DFT results

* SiC [P63mc], stacking fault (1,2) on (0001), 4H polytype, Zhdanov numbers counted towards the Si face: PBEsol on r2SCAN geometries change in electron potential energy across the fault in the direction of the cation face 0.060 eV